DFT results

## amorphous InGaZnO4 generated with a cooling rate of 270 K/ps, O atom (bonded to 1 Ga and 3 Zn; 3.94 Å from the defect) at interstitial H (charge +1; as a hydroxyl; nearest metals Ga at 2.3 Å, Zn at 2.5 Å, Zn at 2.6 Å, Ga at 2.6 Å and Zn at 2.8 Å)
DFT-r2SCAN results
remark: not checked against measurements; a learned potential made the glass; includes a lasting rearrangement of the glass; without the cell's charged background, about 0.2 eV higher per unit of positive charge; with the core hole its sign may differ
initial-state chemical shift of the O 1s binding energy from its mean in the defect-free film: 0.29 eV
initial-state oxygen 1s core-electron binding energy minus that of the same atom without the defect: 0.03 eV